r2SCAN run on BeAu2GeO4 (I-4) finished: mean density of states in a window of roughly ±0.4 eV centred on EF = 0.468 states/eV per atom, highest Γ-point phonon frequency of the simulation cell = 807.8 cm^-1
r2SCAN run on Cs6OTe2 (P-3m1) (remark: without LO-TO splitting) finished: maximum zone-center phonon frequency (no LO-TO splitting) = 219 cm^-1
r2SCAN run on Pd2Au (C2/c) finished: mean atomic volume = 15.8 Å³ per atom
r2SCAN run on SrCO3 (R3m), -0.75% biaxial strain in the (11-20) plane finished: computed Eg^dir = 5.326 eV
vdW-DF-C09 run on Au2SnS3 (Cc) finished: E_f = -0.14 eV/atom
rev-vdW-DF2 run on 2H-CdI2 (remark: without LO-TO splitting) finished: maximum zone-center phonon frequency (no LO-TO splitting) = 130 cm^-1
PBEsol+DMFT run on Ta3NbCN3 (Pm) finished: computed band gap Eg = 0.00 eV
LDA run on CsAlTe2 (C2) finished: CBM effective mass = 0.81 m₀
r²SCAN+rVV10 run on ordered Hf1.5Ti0.5CN (Pmm2) (remark: doubtful: it includes the strain energy of another functional's geometry) finished: E_f = -1.66 eV/atom
vdW-DF3-opt1 run on Zr2Rh2BiSb (P-4m2) finished: mean atomic volume = 21.1 Å³ per atom
PBEsol run on HfZrCSb (P-6m2) finished: C33 = 253.5 GPa, C44 = 115.7 GPa, Hill-averaged Poisson ratio = 0.306, aggregate compressional wave velocity VP = 4.951 km/s, transverse sound velocity vt of the polycrystalline aggregate = 2.617 km/s, θD from the mean sound velocity = 337.3 K
BEEF-vdW run on Zr3S3Se2Te (P3m1), -1.6% biaxial strain in the (0001) plane finished: mean density of states in a window of roughly ±0.2 eV centred on EF = 0.224 states/eV per atom, total energy per atom referenced to zero strain = 4.732 meV per atom, avg. in-plane stress (+ = tension) = -1.876 GPa